DFT results

We ran DFT (PBE) on a neutral P vacancy (site 2 of 3) in a sheet of SiP (36-atom cell) and found that its vertical height h between the lowest and highest atoms is 4.814 Å, its average outward displacement of the defect's nearest neighbors is -0.174 Å and its greatest distance moved by any host atom is 0.584 Å. When a Mg substitutional on Sn in ordered Si0.5Ge0.25Sn0.25 (R3m, #160) (1 in 7) is calculated with DFT (PBE), the a-axis lattice constant is 4.036 Å, the lattice parameter c is 20.78 Å, the average of the 4 shortest interatomic distances from the doping site is 2.562 Å and the lattice volume change on a per-atom basis is -1.576 %.